Calculated properties

According to r²SCAN+rVV10, ordered Sc2Se1.5S1.5 (space group No. 11) has a magnetic moment per atom of 0.00 Bohr magnetons per atom.